DFT results

alpha-quartz SiO$_2$, B$_\text{Si}$ defect, total magnetic moment 1 μB for q = 0 and 0 μB for q = -1
functional: DFT-r2SCAN
remark: such energies were too low in their lab check
vertical transition energy for radiative electron capture, initial charge state 0: 3.10 eV
vertical electron photoionization energy of the defect in charge state -1: 6.09 eV
vertical emission energy for radiative hole capture at charge state -1: 0.51 eV
vertical photoionization energy for hole emission from charge state 0: 3.51 eV